DFT results

According to r²SCAN, orthorhombic trimanganese silicide (Pmm2) has a largest sphere-integrated spin magnetic moment of 3.35 Bohr magnetons. When Mn3Si (Heusler type, Fm-3m) is measured, the ordered moment is 2 μB (for Mn, Mn I site, approximate).